DFT results

At the PET-OMAD-S+D3(BJ) (machine-learned potential) level, monoclinic ordered GaAs₀.₆Sb₀.₄ in C2, No. 5 shows a formation enthalpy of -0.2 eV atom⁻¹. At the MACE-MPA-0 (machine-learned potential) level, orthorhombic MnCoNi₂B₂ in Fmm2, No. 42 shows a formation enthalpy of -0.3 eV atom⁻¹. According to r2SCAN+rVV10, monoclinic Bi₃AsSb₄Se₆Te₆ in Pm, No. 6 (remark: doubtful: it includes the strain energy of another functional's geometry) has a formation enthalpy of -0.2 eV atom⁻¹. According to PBE, rhombohedral BaAlBTiO₆ in R3, No. 146 has a formation enthalpy of -2.9 eV atom⁻¹. According to LDA, monoclinic TiVP₂S₆ in C2, No. 5 (remark: doubtful: it includes the strain energy of another functional's geometry) has a formation enthalpy of -0.8 eV atom⁻¹. At the PBE level, NbNO in I41md shows a formation enthalpy of -1.7 eV atom⁻¹. At the r2SCAN level, monoclinic ordered Ge₀.₅Sn₁.₅SiN₄ in Pm, No. 6 (remark: doubtful: it includes the strain energy of another functional's geometry) shows a formation enthalpy of -0.3 eV atom⁻¹. According to PBEsol, orthorhombic Si₂CO₆ in C222, No. 21 has a formation enthalpy of -2.1 eV atom⁻¹. At the r2SCAN level, tetragonal Ag₂TlInI₄ in I422, No. 97 (remark: doubtful: it includes the strain energy of another functional's geometry) shows a formation enthalpy of -0.6 eV atom⁻¹. At the PBE+D3 level, a sheet of ordered Sb₂Se₀.₅S₂.₅ shows a formation enthalpy of -0.2 eV atom⁻¹. At the WC level, monoclinic Li₂SiGeO₅ in Cc, No. 9 (remark: doubtful: it includes the strain energy of another functional's geometry) shows a formation enthalpy of -2.2 eV atom⁻¹. According to SCAN, tetragonal Ge₂Si in I4̄m2, No. 119 (remark: doubtful: it includes the strain energy of another functional's geometry) has a formation enthalpy of 0.0 eV atom⁻¹. At the PET-OMat-S (machine-learned potential) level, Al4P3Sb in Cm shows a formation enthalpy of -0.5 eV atom⁻¹. According to PBEsol, orthorhombic ordered Cs₁.₅Rb₁.₅AuGe₄ in Pmm2, No. 25 has a formation enthalpy of -0.3 eV atom⁻¹. At the MACE-MPA-0 (machine-learned potential) level, orthorhombic Pd₅PtGe₃ in Amm2, No. 38 shows a formation enthalpy of -0.5 eV atom⁻¹. According to SevenNet-0 (machine-learned potential), triclinic Ge₂TiSiN₄O₂ in P1, No. 1 has a formation enthalpy of -1.2 eV atom⁻¹. According to PBE+D3(BJ), a sheet of monoclinic ordered MoS₀.₅Se₁.₅ in P2/m, No. 10 (1-layer) has a formation enthalpy of -0.7 eV atom⁻¹. According to LDA, a sheet of SnO in Pmn21 (1 layer) (remark: doubtful: it includes the strain energy of another functional's geometry) has a formation enthalpy of -1.4 eV atom⁻¹. At the r2SCAN level, tetragonal KNi₂Se₂ in I4/mmm, No. 139 shows a formation enthalpy of -0.6 eV atom⁻¹. According to LDA, monoclinic ordered Sc₀.₂In₀.₂Ga₀.₂Al₀.₄N in Cm, No. 8 (remark: doubtful: it includes the strain energy of another functional's geometry) has a formation enthalpy of -1.4 eV atom⁻¹. According to PBE+D3(BJ), monoclinic ordered GaTe₀.₅Se₀.₅ in Cm, No. 8 has a formation enthalpy of -0.4 eV atom⁻¹. At the PBE level, monoclinic Y₂Lu₂S₃O₃ in C2, No. 5 shows a formation enthalpy of -2.7 eV atom⁻¹. At the SCAN level, K2AuSb in Cmcm (remark: doubtful: it includes the strain energy of another functional's geometry) shows a formation enthalpy of -0.6 eV atom⁻¹. According to PBE, tetragonal Mg₂SnZnO₄ in P4/mmm, No. 123 has a formation enthalpy of -1.6 eV atom⁻¹.